Calculated properties

MnCo3Si4 [R3]
functional: r²SCAN+DMFT at 600 K with a fixed double counting
visible light transmittance of a 10 nm metal film (DMFT): 28 %
band gap in the paramagnetic state (DMFT optics): 0.0 eV
ratio of DMFT to DFT optical spectral weight up to 0.5 eV: 89 %
absorption coefficient at a wavelength of 5000 nm from dynamical mean-field theory: 18.8 per μm
DMFT-calculated reflectivity R at λ = 5000 nm: 74 %
DMFT solar absorptance of a flat surface: 54.3 %

Bi8S3 [R-3m]
functional: r²SCAN+rVV10
average volume per atom: 30.8 Å^3/atom

VNbO5 [P4/nmm]
functional: r2SCAN meta-GGA
calculated E_g^dir: 2.10 eV

AlGeSe3 [P-31m]
functional: HSE06 hybrid DFT
calculated electronic band gap: 1.96 eV

PdTeICl [P-1], temperature: 300
functional: HSE06+D3
lattice thermal conductivity along the c axis at 300 K (BTE, HSE06): 1.40 W m-1 K-1

Zr4SiC3 [Cmcm]
functional: r2SCAN meta-GGA
bulk modulus K: 192 GPa

NiSc [Pm-3m], wavelength: 250, thickness: 10
functional: PBEsol, from the optical spectrum
Drude plasma frequency: 6.47 eV

RuYCaSrO6 [P21]
functional: r2SCAN meta-GGA
modulus of rigidity (G): 73 GPa
E: 188 GPa

Al3Ho4Li [I4/mmm], pair: Al Li
functional: a learned potential
energy cost of the most favorable two-atom site exchange from a machine learning interatomic potential, in cells relaxed by that potential and not by DFT: 0.14 eV
E(lowest other ordering) − E(crystal) from an ML potential (ML-relaxed cells without DFT relaxation, smallest cells only unless clearly negative in another): -1 meV per atom

InMgAgSe3 [Cm]
functional: r2SCAN meta-GGA
r2SCAN electronic dielectric constant: 6.38

Hg6Th [P4/mmm]
functional: r2SCAN meta-GGA
density: 13.24 g/cm^3
ΔE vs. competing phases: 13 meV per atom
crystal binding energy relative to isolated atoms: 1.40 eV per atom
density of states at the Fermi level: 0.44 per eV per atom

Co3RbO6 [C2/m]
functional: r2SCAN meta-GGA
density: 4.39 g/cm^3
ΔE vs. competing phases: -1 meV per atom
crystal binding energy relative to isolated atoms: 4.57 eV per atom